At the PET-OMAD-S (machine-learned potential) level, Sr2SnP2 (space group Immm) (remark: without LO-TO splitting) shows a highest zone-center phonon of 339 cm⁻¹.

At the SevenNet-l3i5 (machine-learned potential) level, Zr3Fe2Ni (space group I4/mmm) (remark: without LO-TO splitting) shows a highest zone-center phonon of 224 cm⁻¹.